Si(OEt)4 adsorbed on bare θ-TaN(0001), ending in Ta, coverage 1.12 per nm², intact; r2SCAN+rVV10 (remark: the surface is metastable, as it has a lower form; at best metastable, as a reacted form is lower in r2SCAN+rVV10); minimum H-Ta distance between adsorbate H and surface Ta 2.25 Å; minimum O-Ta distance between adsorbate O and surface Ta 2.10 Å; largest Si-O bond length change upon adsorption 0.188 Å; largest C-O bond length change upon adsorption 0.022 Å; largest C-H bond length change upon adsorption 0.020 Å
H2 adsorbed on an aluminum-terminated Al3Ta(110) slab precovered with 15.8 tantalum atoms per nm², 1.4 nm² cell; rev-vdW-DF2 (remark: an adsorbed state may be short-lived; it may split as it lands); nearest surface Ta distance from adsorbate H 2.07 Å; d(H–H) in the adsorbate 0.81 Å